Relaxed structures from a DFT study of Ti on In's site at the In core of the 30° Shockley partial in InP (F-43m)

They can include metastable forms and reference structures, such as a clean host or a free molecule. Learned potentials proposed many of the starting structures, and made any amorphous part.

The defect in the dipole's cell (In287P288Ti, charge +2, net moment 1 μB), relaxed in r2SCAN:
576
Lattice="22.3452 -20.4671 0.9988 21.172 20.4671 -0.9253 0 0 16.707" pbc="T T T"
P 13.004 9.794 -0.402
In 15.43 10.641 -0.276
In 29.917 10.62 -0.322
P 15.46 13.209 -0.252
In 17.968 3.841 -0.151
P 17.893 6.394 -0.225
P 25.146 6.376 -0.186
In 20.31 7.232 -0.188
In 27.544 7.231 -0.249
P 20.282 9.787 -0.206
P 27.515 9.779 -0.249
In 22.695 10.632 -0.201
P 22.698 13.188 -0.163
In 17.889 14.047 -0.176
In 25.103 14.038 -0.197
P 22.827 2.972 -0.095
In 25.231 3.825 -0.114
P 17.959 16.608 -0.085
P 25.129 16.592 -0.114
In 20.386 17.473 -0.061
In 15.858 0.446 0.038
In 22.938 0.418 0.032
P 13.522 -0.479 0.142
In 20.701 -2.979 0.173
In 27.986 -2.987 0.245
In 13.548 -3.033 0.295
P 30.525 -7.228 0.397
P 32.965 -3.741 0.38
In 11.177 -6.568 0.486
In 32.943 -6.331 0.491
P 11.227 -4.054 0.496
P 8.743 -7.304 0.63
In 6.347 -3.008 0.74
In 35.392 -2.908 0.849
P 6.392 -0.445 0.874
In 4.059 0.469 0.993
P 42.937 -0.433 1.09
In 40.543 0.431 1.151
P 4.407 3.004 1.244
P 35.571 -0.348 1.275
In 6.86 3.834 1.306
P 6.921 6.391 1.422
In 35.96 3.915 1.498
P 35.973 6.452 1.544
P 9.974 -0.639 1.634
In 9.359 7.207 1.619
P 11.892 2.923 1.719
P 33.494 3.25 1.729
In 31.162 7.234 1.728
In 11.793 10.674 1.667
In 14.301 3.83 1.846
P 14.242 6.387 1.766
P 28.765 6.394 1.839
P 16.65 9.796 1.822
P 31.147 9.783 1.752
In 26.306 10.631 1.844
In 28.859 3.849 1.899
P 21.523 6.38 1.908
In 16.665 7.236 1.852
In 23.93 7.229 1.898
P 23.901 9.783 1.886
In 19.071 10.638 1.88
P 19.089 13.198 1.916
P 26.304 13.184 1.877
In 21.504 14.048 1.933
P 31.264 -0.438 1.999
P 19.186 2.979 1.958
P 26.468 2.974 1.981
In 21.597 3.826 1.976
P 21.562 16.607 2.024
In 23.975 17.471 1.998
P 24.178 -0.437 2.118
In 12.243 0.412 2.144
In 19.347 0.43 2.14
In 26.572 0.418 2.082
In 21.939 -16.613 2.244
P 16.947 -0.425 2.188
P 19.524 -17.478 2.288
P 22.005 -14.057 2.332
In 24.424 -13.207 2.34
In 21.994 -6.387 2.342
P 21.928 -3.832 2.267
In 17.1 -2.978 2.301
In 24.339 -2.99 2.276
In 33.473 0.74 2.322
In 17.213 -13.176 2.392
P 17.2 -10.63 2.423
P 24.445 -10.648 2.372
In 19.613 -9.785 2.375
In 26.866 -9.806 2.419
P 19.582 -7.232 2.358
P 26.856 -7.244 2.388
In 14.751 -6.404 2.447
P 14.707 -3.849 2.409
P 29.231 -3.832 2.364
In 31.646 -2.952 2.404
In 29.276 -6.396 2.465
In 9.962 -3.104 2.478
P 31.726 -10.682 2.564
In 12.376 -9.823 2.565
P 12.356 -7.277 2.61
P 34.16 -7.212 2.605
In 7.534 -6.441 2.72
In 36.591 -6.383 2.823
P 7.56 -3.891 2.778
In 7.823 0.43 2.804
P 36.646 -3.811 2.912
In 39.103 -3.005 3.01
P 2.963 -0.436 3.097
P 39.354 -0.453 3.229
In 0.574 0.439 3.152
In 36.976 0.391 3.331
P 8.134 2.93 3.378
P 37.101 2.972 3.551
In 10.592 3.727 3.746
P 10.583 6.312 3.729
In 34.758 7.222 3.656
Ti 32.414 3.823 3.811
P 32.352 6.252 3.803
In 12.999 7.216 3.836
P 13.004 9.792 3.774
In 29.927 10.645 3.833
In 27.544 7.244 3.925
P 27.523 9.793 3.922
In 15.427 10.645 3.899
P 15.451 13.214 3.92
P 15.526 2.973 3.972
P 30.151 3.001 3.991
In 17.951 3.823 4.029
In 25.222 3.828 4.046
P 17.885 6.381 3.952
P 25.148 6.38 3.984
In 20.302 7.228 3.989
P 20.283 9.786 3.969
In 22.695 10.638 3.976
P 22.712 13.197 4.011
In 17.879 14.045 4.006
In 25.121 14.055 3.978
In 30.116 0.374 4.135
P 22.825 2.972 4.07
P 17.94 16.606 4.104
P 25.188 16.616 4.059
In 20.364 17.467 4.121
P 20.586 -0.436 4.214
P 27.732 -0.443 4.212
In 15.659 0.428 4.238
In 22.979 0.421 4.201
P 23.126 -17.471 4.33
In 25.551 -16.61 4.338
In 20.715 -2.989 4.35
In 18.331 -16.611 4.385
P 25.628 -14.053 4.433
In 20.805 -13.198 4.426
P 23.209 -7.236 4.437
In 18.369 -6.399 4.449
P 18.314 -3.844 4.382
P 25.566 -3.839 4.384
In 27.983 -2.995 4.429
P 13.22 -0.435 4.369
P 18.392 -14.053 4.467
In 28.054 -13.208 4.501
P 20.814 -10.641 4.461
P 28.09 -10.644 4.519
In 15.987 -9.817 4.523
In 23.231 -9.794 4.457
P 15.965 -7.264 4.518
In 25.628 -6.398 4.466
P 32.982 -3.723 4.547
In 13.474 -2.985 4.475
P 13.58 -10.7 4.618
In 30.517 -9.797 4.632
P 30.53 -7.219 4.571
In 11.113 -6.361 4.67
In 32.948 -6.316 4.663
P 11.057 -3.772 4.688
P 8.736 -7.272 4.797
In 6.433 -3 4.907
In 35.436 -2.947 5.01
P 6.732 -0.44 4.996
In 4.287 0.429 5.133
In 33.552 0.735 5.133
P 42.874 -0.44 5.286
In 40.491 0.436 5.359
P 4.443 2.983 5.409
P 35.784 -0.418 5.455
In 6.883 3.817 5.463
In 35.979 3.931 5.645
P 6.932 6.38 5.584
P 35.981 6.464 5.74
P 33.516 3.229 5.839
In 9.364 7.206 5.787
In 11.793 10.675 5.841
P 11.841 2.889 5.926
P 14.228 6.364 5.946
In 31.149 7.236 5.888
P 31.141 9.783 5.893
In 14.272 3.799 6.034
P 28.754 6.388 6.003
In 16.654 7.223 6.026
P 16.645 9.786 5.994
In 26.303 10.626 6.016
P 19.192 2.98 6.129
P 26.437 2.967 6.135
In 21.601 3.826 6.146
In 28.82 3.843 6.057
P 21.523 6.38 6.081
In 23.93 7.227 6.07
P 23.899 9.78 6.06
In 19.067 10.631 6.055
P 19.091 13.191 6.088
P 26.297 13.177 6.057
In 21.507 14.047 6.105
P 31.481 -0.356 6.211
P 21.57 16.606 6.189
In 23.982 17.48 6.156
P 16.967 -0.435 6.283
P 24.162 -0.441 6.316
In 19.36 0.429 6.272
In 26.55 0.414 6.299
In 21.926 -16.608 6.424
P 19.509 -17.474 6.465
P 22.001 -14.052 6.509
In 24.419 -13.194 6.518
P 24.447 -10.636 6.548
P 19.581 -7.23 6.543
In 21.994 -6.389 6.522
P 14.708 -3.859 6.533
P 21.926 -3.834 6.453
P 29.266 -3.805 6.538
In 17.099 -2.986 6.455
In 24.337 -2.993 6.459
In 17.22 -13.17 6.568
P 17.202 -10.625 6.609
In 19.615 -9.782 6.554
In 26.871 -9.794 6.598
P 26.868 -7.23 6.565
In 14.755 -6.413 6.603
In 29.292 -6.377 6.64
In 31.685 -2.903 6.576
In 12.101 0.404 6.564
P 31.728 -10.683 6.737
In 12.374 -9.833 6.697
P 12.358 -7.287 6.694
P 34.159 -7.212 6.778
In 7.527 -6.456 6.903
In 9.925 -3.103 6.916
In 36.591 -6.393 7.006
P 7.527 -3.91 6.996
P 36.642 -3.825 7.105
In 39.089 -2.991 7.198
P 2.999 -0.425 7.188
In 7.678 0.446 7.23
In 0.605 0.44 7.273
P 39.298 -0.434 7.448
In 36.919 0.47 7.564
P 8.089 2.965 7.58
P 9.93 -0.63 7.74
P 37.082 3.02 7.737
In 34.773 7.307 7.843
In 10.56 3.746 7.943
P 10.574 6.325 7.908
P 13.004 9.793 7.948
In 32.338 3.952 8.006
P 32.362 6.484 7.985
In 12.995 7.218 8.012
In 29.915 10.619 7.995
P 15.555 2.979 8.144
P 17.891 6.395 8.127
In 27.54 7.227 8.104
P 20.281 9.787 8.147
P 27.514 9.776 8.094
In 15.431 10.636 8.075
P 15.462 13.203 8.095
P 22.816 2.971 8.245
P 30.003 3.005 8.157
In 17.967 3.842 8.2
In 25.217 3.825 8.22
P 25.141 6.376 8.159
In 20.309 7.232 8.164
In 22.693 10.633 8.152
P 22.697 13.188 8.19
In 17.889 14.044 8.178
In 25.102 14.038 8.155
P 25.128 16.592 8.238
In 30.193 0.462 8.255
P 17.962 16.605 8.269
In 20.389 17.471 8.294
P 20.535 -0.427 8.397
P 27.81 -0.435 8.375
In 15.857 0.446 8.389
In 22.937 0.418 8.384
P 23.135 -17.472 8.495
In 25.562 -16.612 8.497
In 20.701 -2.979 8.527
P 13.52 -0.479 8.493
In 18.331 -16.604 8.566
P 25.631 -14.055 8.598
P 18.393 -14.049 8.646
In 20.807 -13.196 8.605
P 20.818 -10.64 8.637
In 23.234 -9.793 8.635
P 23.216 -7.235 8.613
In 18.365 -6.381 8.628
In 25.634 -6.394 8.641
P 18.295 -3.826 8.56
P 25.578 -3.835 8.559
In 13.547 -3.034 8.645
In 27.996 -2.987 8.597
In 28.061 -13.222 8.668
P 28.09 -10.655 8.692
In 15.99 -9.78 8.704
P 15.956 -7.228 8.699
P 30.526 -7.227 8.748
P 32.969 -3.739 8.73
P 13.578 -10.614 8.799
In 30.516 -9.805 8.807
In 11.177 -6.569 8.833
In 32.944 -6.331 8.84
P 11.226 -4.055 8.845
P 8.742 -7.305 8.963
In 6.346 -3.008 9.091
In 35.413 -2.962 9.192
P 6.39 -0.445 9.227
In 4.057 0.469 9.347
P 42.952 -0.436 9.449
In 40.563 0.431 9.511
P 35.654 -0.413 9.618
P 4.405 3.003 9.597
In 6.859 3.832 9.659
P 6.92 6.39 9.775
In 35.961 3.926 9.859
P 35.979 6.462 9.91
P 9.974 -0.639 9.984
In 9.358 7.204 9.972
In 11.792 10.667 10.019
P 11.893 2.923 10.072
P 33.55 3.153 10.075
P 14.243 6.387 10.119
In 31.132 7.313 10.072
P 31.131 9.847 10.087
In 14.303 3.83 10.2
P 28.757 6.4 10.188
In 16.666 7.235 10.206
In 23.93 7.229 10.249
P 16.649 9.796 10.177
P 23.904 9.782 10.236
In 19.071 10.636 10.235
In 26.309 10.631 10.192
P 26.306 13.183 10.226
P 19.185 2.982 10.309
P 26.417 2.972 10.319
In 21.596 3.828 10.324
In 28.797 3.849 10.253
P 21.523 6.381 10.259
P 19.089 13.196 10.271
In 21.506 14.046 10.289
P 31.302 -0.451 10.411
In 26.566 0.42 10.437
P 21.564 16.605 10.38
In 23.977 17.47 10.353
P 16.946 -0.421 10.54
P 24.174 -0.44 10.469
In 12.243 0.412 10.496
In 19.345 0.433 10.49
In 33.541 0.67 10.5
P 19.521 -17.476 10.636
In 21.937 -16.613 10.595
P 21.928 -3.832 10.619
In 24.339 -2.992 10.629
P 22.005 -14.056 10.684
In 17.217 -13.172 10.746
In 24.425 -13.207 10.693
P 24.445 -10.648 10.725
In 19.617 -9.782 10.727
P 19.585 -7.229 10.711
P 26.856 -7.244 10.742
In 21.997 -6.387 10.694
P 29.235 -3.835 10.719
In 17.102 -2.973 10.653
P 17.206 -10.625 10.778
In 26.866 -9.807 10.772
In 14.753 -6.394 10.8
In 29.278 -6.401 10.818
P 14.708 -3.84 10.762
In 9.963 -3.104 10.828
In 31.659 -2.984 10.772
P 31.724 -10.685 10.917
In 12.376 -9.804 10.919
P 12.357 -7.26 10.961
P 34.16 -7.22 10.955
In 7.536 -6.444 11.061
P 7.561 -3.892 11.125
In 36.596 -6.409 11.178
In 7.823 0.428 11.157
P 36.658 -3.843 11.265
In 39.107 -3.013 11.365
P 2.967 -0.437 11.454
In 0.579 0.438 11.512
P 39.364 -0.459 11.585
In 37.002 0.414 11.676
P 8.134 2.928 11.731
P 37.114 2.982 11.909
In 34.777 7.291 12.013
In 10.592 3.725 12.1
P 10.583 6.31 12.083
P 13.003 9.79 12.128
In 32.337 4.009 12.165
P 32.348 6.525 12.152
In 12.999 7.214 12.19
In 29.919 10.673 12.187
P 15.529 2.977 12.326
P 30.013 2.987 12.328
P 17.887 6.382 12.307
P 25.147 6.385 12.337
In 20.306 7.227 12.344
In 27.542 7.251 12.277
P 20.286 9.785 12.324
P 27.523 9.801 12.274
In 15.427 10.641 12.258
In 22.7 10.636 12.33
P 15.451 13.209 12.284
In 25.126 14.052 12.331
P 22.812 2.974 12.423
In 17.956 3.825 12.385
In 25.206 3.832 12.4
P 22.716 13.195 12.365
In 17.88 14.042 12.362
P 25.191 16.613 12.412
In 22.971 0.423 12.548
In 30.086 0.423 12.49
P 17.94 16.603 12.462
In 20.365 17.465 12.477
P 27.724 -0.455 12.561
P 20.58 -0.433 12.564
In 15.66 0.432 12.592
P 23.124 -17.471 12.683
In 18.343 -16.609 12.741
In 25.55 -16.612 12.692
P 18.317 -3.834 12.734
P 25.562 -3.845 12.737
In 20.718 -2.984 12.702
P 13.221 -0.43 12.723
P 18.396 -14.052 12.821
P 25.626 -14.055 12.786
In 20.808 -13.197 12.78
P 20.815 -10.64 12.814
In 23.231 -9.796 12.81
P 23.207 -7.238 12.79
In 18.38 -6.386 12.802
In 25.626 -6.403 12.819
In 13.476 -2.979 12.829
In 27.978 -3.002 12.781
In 28.052 -13.212 12.855
P 28.087 -10.648 12.872
In 16.007 -9.785 12.877
P 15.976 -7.238 12.871
P 30.526 -7.228 12.926
P 32.981 -3.75 12.912
P 13.604 -10.642 12.972
In 30.515 -9.805 12.986
In 11.114 -6.35 13.024
In 32.947 -6.342 13.019
P 11.058 -3.762 13.041
P 8.733 -7.248 13.15
In 6.438 -3.007 13.26
In 35.44 -2.998 13.356
P 6.736 -0.445 13.351
In 4.291 0.426 13.489
P 42.871 -0.441 13.643
In 40.488 0.435 13.72
In 33.543 0.665 13.669
P 35.784 -0.461 13.764
P 4.443 2.981 13.763
In 6.883 3.816 13.816
P 6.931 6.379 13.938
In 35.973 3.924 14.007
P 35.982 6.46 14.083
In 9.363 7.204 14.141
P 33.569 3.131 14.206
In 11.793 10.67 14.197
P 11.842 2.889 14.28
P 14.229 6.365 14.301
In 31.127 7.321 14.25
P 31.13 9.853 14.265
In 14.274 3.799 14.389
In 28.789 3.854 14.398
P 21.527 6.38 14.438
P 28.753 6.405 14.359
In 16.655 7.222 14.382
In 23.935 7.226 14.428
P 16.646 9.786 14.352
P 23.903 9.779 14.416
In 19.069 10.63 14.409
In 26.308 10.626 14.374
P 19.093 13.19 14.443
P 26.299 13.177 14.414
P 19.196 2.982 14.487
P 26.412 2.972 14.494
In 21.607 3.826 14.509
In 21.509 14.045 14.458
P 21.572 16.605 14.544
In 23.984 17.478 14.51
P 16.969 -0.43 14.637
P 31.422 -0.408 14.551
In 19.362 0.432 14.626
In 26.527 0.419 14.636
P 24.145 -0.444 14.662
P 19.512 -17.476 14.824
In 21.929 -16.61 14.78
P 21.923 -3.835 14.805
In 17.102 -2.981 14.81
In 24.333 -2.995 14.81
P 22 -14.053 14.864
In 17.219 -13.173 14.921
In 24.418 -13.197 14.872
P 24.444 -10.64 14.902
In 19.616 -9.783 14.908
P 19.581 -7.23 14.896
P 26.861 -7.237 14.919
In 21.993 -6.39 14.876
P 14.71 -3.85 14.888
P 29.248 -3.821 14.893
In 31.671 -2.949 14.938
In 12.103 0.405 14.919
P 17.206 -10.625 14.961
In 26.867 -9.8 14.952
In 14.76 -6.402 14.957
In 29.284 -6.39 14.996
P 31.727 -10.685 15.092
In 12.377 -9.81 15.052
P 12.361 -7.267 15.05
P 34.159 -7.218 15.138
In 7.531 -6.458 15.269
In 9.927 -3.102 15.272
In 36.588 -6.39 15.369
P 7.53 -3.911 15.355
P 36.63 -3.819 15.479
P 2.999 -0.427 15.542
In 39.08 -2.994 15.553
In 0.605 0.438 15.628
In 7.68 0.445 15.584
P 39.262 -0.433 15.795
In 36.876 0.471 15.93
P 8.089 2.965 15.933
P 9.931 -0.63 16.097
P 37.09 3.017 16.093
In 34.772 7.304 16.181
In 10.56 3.746 16.296
In 32.337 3.948 16.288
P 10.574 6.326 16.262
P 32.36 6.482 16.305
In 12.995 7.219 16.367
P 15.556 2.979 16.499
P 30.001 3.005 16.483
In 30.151 0.461 16.597
P 27.775 -0.438 16.706
P 20.536 -0.427 16.752
P 23.138 -17.473 16.851
In 18.337 -16.605 16.927
In 25.564 -16.613 16.851
P 18.295 -3.826 16.914
P 25.571 -3.838 16.911
P 18.392 -14.05 17
P 25.631 -14.056 16.952
In 20.806 -13.197 16.96
In 28.061 -13.222 17.022
P 28.09 -10.656 17.047
P 20.817 -10.641 16.993
In 23.232 -9.795 16.99
P 23.212 -7.238 16.968
In 18.365 -6.381 16.981
In 25.63 -6.397 16.995
P 13.578 -10.617 17.147
In 15.99 -9.781 17.053
P 15.956 -7.229 17.052
In 30.515 -9.806 17.162
